Simulation summary

Rh2MnSi (space group Fm-3m), transition: Curie by PBE linear response, mean field => mean-field Curie temperature from linear-response theory 479 K
RbNiFeF6 (space group F-43m), transition: Curie by r²SCAN linear response, mean field => mean-field Curie temperature from linear-response theory 449 K
tetragonal Mn2ZrSi2 (space group I4/mmm, no. 139), transition: Curie by PBE linear response, mean field => mean-field Curie temperature from linear-response theory 629 K
CaCu5-type Co5Gd, transition: Curie by the spins' linear response (PBE+U, then mean field) => mean-field Curie temperature from linear-response theory 1529 K, paramagnetic Curie temperature θ_p from linear-response theory 99 K
orthorhombic Al4FeW (space group F222, no. 22), transition: Curie by PBE linear response, mean field => mean-field Curie temperature from linear-response theory 1005 K
rhombohedral CrCuF6 (space group R-3, no. 148), transition: Curie by LDA linear response, mean field => mean-field Curie temperature from linear-response theory 569 K
tetragonal IrFe2Si (space group P4/nmm, no. 129), transition: Curie by PBE linear response, mean field => mean-field Curie temperature from linear-response theory 1723 K
Heusler SnHfCo2, transition: Curie by r²SCAN linear response => mean-field Curie temperature from linear-response theory 840 K, paramagnetic Curie temperature θ_p from linear-response theory 840 K, linear-response magnon bandwidth W 1007 meV, magnon stiffness (linear response) 790 meV Å²; vs lab value: Curie-Weiss temperature 420 K (L2_1)
orthorhombic RuCrSr2O6 (space group Cmc21, no. 36), transition: Curie by r²SCAN linear response, mean field => mean-field Curie temperature from linear-response theory 1052 K
triclinic V2DyCaO6 (space group P1, no. 1), transition: Curie by r²SCAN+U linear response => mean-field Curie temperature from linear-response theory 185 K, linear-response magnon bandwidth W 181 meV
hexagonal ReFeBa2O6 (space group P63mc, no. 186), transition: Curie by PBE linear response, mean field => mean-field Curie temperature from linear-response theory 755 K
hexagonal PtNiCo4 (space group P-6, no. 174), transition: Curie by PBE linear response, mean field => mean-field Curie temperature from linear-response theory 1856 K
L12 MnNi3 (space group Pm-3m), transition: Curie by r²SCAN linear response, mean field => mean-field Curie temperature from linear-response theory 1801 K
GdCo3Ni2 (space group P6/mmm), transition: Curie by the spins' linear response (PBE+U, then mean field) => mean-field Curie temperature from linear-response theory 1237 K, paramagnetic Curie temperature θ_p from linear-response theory 23 K
MgMnNi2 (space group Fm-3m), transition: Curie by PBE linear response, mean field => mean-field Curie temperature from linear-response theory 740 K
tetragonal PdMnAs (space group P4/nmm, no. 129), transition: Curie by r²SCAN linear response, mean field => mean-field Curie temperature from linear-response theory 727 K
tetragonal Al8Fe4Li (space group I4/mmm, no. 139), transition: Curie by r²SCAN linear response => mean-field Curie temperature from linear-response theory 851 K, paramagnetic Curie temperature θ_p from linear-response theory 851 K, linear-response magnon bandwidth W 616 meV
MnCo4Al (space group Cmmm), transition: Curie by PBE linear response, mean field => mean-field Curie temperature from linear-response theory 1608 K
monoclinic Mn3Sr5As2F10 (space group Cm, no. 8), transition: Curie by PBE+U linear response, mean field => mean-field Curie temperature from linear-response theory 818 K
triclinic FeLiF4 (space group P-1, no. 2), transition: Curie by r²SCAN linear response => mean-field Curie temperature from linear-response theory 428 K, paramagnetic Curie temperature θ_p from linear-response theory -367 K, linear-response magnon bandwidth W 63 meV, magnon stiffness (linear response) 283 meV Å²
orthorhombic CrFeNiO4 (space group Imma, no. 74), transition: Curie by r²SCAN linear response, mean field => mean-field Curie temperature from linear-response theory 690 K
MnSe (space group P-43m), transition: Curie by PBE+U linear response, mean field => mean-field Curie temperature from linear-response theory 887 K
cubic CrNiKF6 (space group F-43m, no. 216), transition: Curie by PBE+U linear response, mean field => mean-field Curie temperature from linear-response theory 179 K
monoclinic Fe2O3 (space group C2/c, no. 15), transition: Curie by r²SCAN+U linear response => mean-field Curie temperature from linear-response theory 1032 K, paramagnetic Curie temperature θ_p from linear-response theory -1008 K; vs lab value: Fe2O3 (hematite, R-3c): Curie-Weiss temperature -2000 K